Calculated properties

the fourth transition state in the aqueous cleavage of the Si-O bond of Si(NH2)3-OSiH3 (a cluster model of silicon oxynitride) by HO2⁻ (keeping its O-O bond) (3 further explicit waters, etchant at 1 mol/L, associative path; at this point: Si-O breaks) was studied in ωB97M-V/SMD//B3LYP-D4, where its Si–O(leaving group) Wiberg bond index equals 0.16, its charge of the central Si in Knizia's intrinsic atomic orbital scheme equals 1.72 e and its partial charge on the leaving oxygen from intrinsic atomic orbital analysis equals -1.04 e.
The etch step *NiBr + *Br → NiBr2(g) (the Ni is an adatom, and takes Br from the terrace) on Ni(111) with 1.2×10¹⁴ cm⁻² Br adsorbed on the terrace (0.83 nm² surface cell) was studied in r²SCAN+rVV10, where its Bader charge of the reacting Br atom at the transition state equals -0.43 e.
Within HSE06 on r²SCAN geometries, an In atom (with a share of the trapped electrons; neighbours O at 2.16, 2.29, 2.30 and 2.50 Å; nearest metal In at 2.84 Å; 1.77 Å from the defect) at an O vacancy holding one H (charge -1; as H on metal; the missing O was bonded to 2 In and 1 Zn; nearest metals In at 1.5 Å, In at 1.8 Å, Zn at 2.1 Å, Ga at 3.3 Å and Zn at 3.5 Å) in InGaZnO₄ (amorphous, low density, 5.24 g/cm³) (remark: such values missed their lab check, which had only other elements; a learned potential made the glass; it may ionize in a larger cell; metals trap two of the electrons, and in HSE06 such forms are almost never as stable as charge +1) is found to have a ¹¹⁵In NQCC (C_Q) of -396 MHz and an electric field gradient asymmetry parameter of 0.69.
Within DD-PBE0, interstitial H in amorphous In-Sc oxide (In:Sc = 5:1) (remark: a learned potential made the glass; not checked against measurements) is found to have an intersite standard deviation of the (+1/-1) level position (hydride centres only in the -1 state) of 0.17 eV.
Within transition-state theory with Eckart tunneling on ωB97M-V//ωB97X-D3(BJ), the gas-phase silylation Ni(tmeda)Cl2 + SiH4 → Ni(tmeda)(SiH3)Cl + HCl (tmeda: tetramethylethylenediamine) (remark: not checked against measurements; needs a change of spin, so may be far slower) is found to have a log10 of the per-collision reaction efficiency for the triplet channel at 100 °C in the high-pressure limit of -26.1, a log10 of the per-collision reaction efficiency for the triplet channel at 200 °C in the high-pressure limit of -21.4, a log10 of the per-collision reaction efficiency for the triplet channel at 300 °C in the high-pressure limit of -18.4 and a log10 of the per-collision reaction efficiency for the triplet channel at 400 °C in the high-pressure limit of -16.2.
thermal ALD of CoSi2 on Co/Si-terminated CoSi2(110) from Co(EtCp)2, then SiH3N(CH3)2 (doses: 10 Pa for 2 s then 100 Pa for 10 s, with 5 s purges) was studied in a mean-field microkinetic model on rev-vdW-DF2 (worse than guessing on published processes) (remark: this model missed its lab check; growth from the precursor alone may be false; the model has no sink for the precursor's carbon, so any that stays limits growth; no growth of CoSi2, with solid C favoured; that may be false, as this functional puts deposition too far uphill), where its net growth per cycle (GPC) of Co at 200 °C equals 0.00 atoms/nm², its net growth per cycle (GPC) of Si at 200 °C equals 0.00 atoms/nm², its net growth per cycle (GPC) of Co at 300 °C equals 0.00 atoms/nm², its net growth per cycle (GPC) of Si at 300 °C equals 0.00 atoms/nm², its net growth per cycle (GPC) of Co at 400 °C equals 0.00 atoms/nm² and its net growth per cycle (GPC) of Si at 400 °C equals 0.00 atoms/nm².
A surface Al atom (bonded to 3 N, and to O of the adsorbate; 1.8 Å below the adsorbate-free surface's top heavy atom; Al-N 1.88 to 1.89 Å, Al-adsorbate O 1.77 Å) beside intact adsorbed acetylacetone (enol) on AlN(0001) with a 3:4 ratio of adsorbed F to top-layer Al (θ = 1.00 nm⁻²) was studied in HSE06 ΔSCF on r²SCAN+rVV10 geometries (remark: its lab check passed, but had no case like this; the slab has an unscreened polarization field; the slab's own field lowers the top's lines by roughly 0.55 eV against the substrate's; its calibration, in a metal, may not carry over; a bond of the surface opens), where its Al 2p3/2 binding energy (referenced to the vacuum level of the adsorbate-free surface, calibrated to one measured line) equals 80.07 eV.
a single Ni adatom at a B step (with a triangular microfacet) of Os(0001) was studied in r²SCAN+rVV10, where its total-energy difference, adatom at the base of the step minus adatom on the terrace equals -0.490 eV.
A rhodium substitutional on cerium in ceria (CeO₂) was studied in HSE06 hybrid DFT (remark: a further charge may be stable), where its upper limit of the stable charge-state range equals 7 e and its minimum stable charge state equals -3 e.
Within PBE0-D3(BJ)//ωB97X-D3(BJ), loss of the hfac ligand from gas-phase Mg(OH)(hfac) to give Mg(OH) (hfac: hexafluoroacetylacetonato) (remark: not checked against measurements) is found to have a bond strength (BDE, 0 K) of 5.23 eV.
the product-complex minimum on the gas-phase potential energy surface for the protolysis Nb(CH₃O)₅ + HCl → Nb(CH₃O)₄Cl + CH₃OH (calculated as a singlet) was studied in PBE0-D3(BJ)//ωB97X-D3(BJ) (remark: not checked against measurements), where its enthalpy at 298 K with respect to the infinitely separated reactants equals -97.6 kJ mol⁻¹.
the gas-phase protolysis AlH(CH3)(OH) + H2O → AlH(OH)2 + CH4 was studied in ωB97X-D3(BJ), where its entropy change from separated reactants to the transition state on the singlet potential energy surface at 298 K and 1 bar equals -149.3 J/(mol K) and its ΔZPVE from the separated reactants to the singlet TS equals 0.5 kJ mol⁻¹.